Within GGA-PBEsol, the (010) facet of CoZrSi in P2$_{1}$/m (5.7 Å film) is found to have a N(E) within ~0.2 eV of E$_{F}$ of 0.917 states/eV per atom.
Within SevenNet-l3i5 (machine-learned potential), N on the O site ($\mathrm{N_{O}}$) (site 3 of 4) in Cu$_{2}$SO$_{5}$ in C2/m (1 in 20) is found to have a substitutional energy of 3.96 eV.
A neutral Al-on-Ge antisite in CoAl6Ge2 in P31m (27-atom cell, from the pure elements) was studied in HSE (remark: doubtful: it includes the strain energy of another functional's geometry), where its formation energy equals 0.24 eV.
Zr on the Hf site ($\mathrm{Zr_{Hf}}$) (10-fold site) in Ga$_{2}$PtHf$_{2}$ in C2/m (1 in 12) was studied in optB88-vdW, where its N(E) within ~0.4 eV of E$_{F}$ equals 0.607 states/eV per atom.
Within HSE, the (010) surface of CuZn3Ga in Cmcm (11.5 Å film) (remark: doubtful: it includes the strain energy of another functional's geometry) is found to have a γ$_{surf}$ of 0.95 J m-2.
A neutral Ni vacancy ($\mathrm{V_{Ni}}$) in GaNi$_{2}$Sc in Fm-3m (32-atom cell, from the pure elements) was studied in HSE (remark: doubtful: it includes the strain energy of another functional's geometry), where its formation energy equals 0.47 eV.
Within rVV10, a neutral As antisite on the Al site ($\mathrm{As_{Al}}$) in ordered Ga$_{0.75}$Al$_{0.25}$As in Pmm2 (32-atom cell, from the pure elements) (remark: doubtful: it includes the strain energy of another functional's geometry) is found to have a formation energy of 2.45 eV.
The (10-10) facet of Co$_{3}$Fe$_{2}$Ge in P-3m1 (3.4 Å film) was studied in HISS, where its N(E) within ~0.2 eV of E$_{F}$ equals 0.206 states/eV per atom and its spin polarization around the Fermi energy equals 37.57 %.
Within r²SCAN, Zn$_{2}$Au$_{2}$LaBa in P-3m1 is found to have a N(E) within ~0.4 eV of E$_{F}$ of 0.706 states/eV per atom.
The (10-10) facet of In$_{2}$La$_{3}$Ge in P-3m1 (9.3 Å film) was studied in r²SCAN, where its N(E) within ~0.2 eV of E$_{F}$ equals 0.942 states/eV per atom.
MoVTi$_{2}$C$_{4}$ in R3m was studied in r²SCAN, where its average volume per atom equals 9.9 Å^3/atom.
Within HSE, Sb on the Co site ($\mathrm{Sb_{Co}}$) (6-fold site) in Co$_{7}$Hf$_{4}$Ge$_{6}$ in Im-3m (1 in 14) is found to have a N(E) within ~0.4 eV of E$_{F}$ of 0.497 states/eV per atom.
Within BEEF-vdW, a neutral Al vacancy ($\mathrm{V_{Al}}$) (site 2 of 5) in Al$_{10}$Cu$_{2}$Pt$_{3}$ in C2/m (45-atom cell, from the pure elements) (remark: doubtful: it includes the strain energy of another functional's geometry) is found to have a formation energy of 1.75 eV.
Within SCAN+rVV10, the (010) facet of Sn$_{2}$PbTe$_{3}$ in Immm (9.5 Å film) is found to have an EA of 3.88 eV.
Fe on the Ni site ($\mathrm{Fe_{Ni}}$) in NiNb$_{3}$ in Pm-3n (1 in 8) was studied in rev-vdW-DF2, where its N(E) within ~0.4 eV of E$_{F}$ equals 1.111 states/eV per atom.
Within HSE, the (11-20) facet of Ga$_{2}$Pd$_{2}$YBa in P-3m1 (4.5 Å film) is found to have a work function Φ of 3.34 eV.
AlTaSi in P3$_{2}$12 was studied in HSEsol, where its N(E) within ~0.2 eV of E$_{F}$ equals 0.319 states/eV per atom.
Within SCAN+rVV10, a neutral Ti vacancy ($\mathrm{V_{Ti}}$) in W$_{3}$Ti in Fm-3m (32-atom cell) is found to have a N(E) within ~0.4 eV of E$_{F}$ of 0.729 states/eV per atom.
Within HISS, CrCa$_{2}$PO$_{7}$ in Cm (remark: doubtful) is found to have a calculated maximum gap around the Fermi energy of 3.360 eV.
Within optB86b-vdW, the (110) facet of CoMoVTi in P4mm (8.5 Å film) (remark: doubtful: it includes the strain energy of another functional's geometry) is found to have a γ$_{surf}$ of 2.58 J m-2.
Ru on the Ge site ($\mathrm{Ru_{Ge}}$) in L12 Fe$_{3}$Ge (1 in 8) was studied in PBEsol+DMFT, where its largest screened d-shell local moment in the paramagnetic phase equals 1.765 μB and its instantaneous d-shell moment (maximum over sites) equals 2.314 μB.
ordered K$_{0.5}$Rb$_{0.5}$CdIrCl$_{6}$ in C2 was studied in HSE, where its ΔH$_{f}$ equals -1.19 eV/atom.
Within r²SCAN, a neutral Cr vacancy in PdCr2Te4 in I41/amd (28-atom cell, from the pure elements) is found to have a formation energy of 2.24 eV.
Within WC, Li on the Mg site ($\mathrm{Li_{Mg}}$) in Y$_{3}$Mg$_{4}$Sr in P4/mmm (1 in 16) is found to have a N(E) within ~0.4 eV of E$_{F}$ of 1.039 states/eV per atom.